Formula; Space group; Functional; Phonon energy ħω below which 50% of the resistivity ρ(77 K) arises [meV]
rhombohedral Ca2NiGa; R3m; r2SCAN meta-GGA; 8.3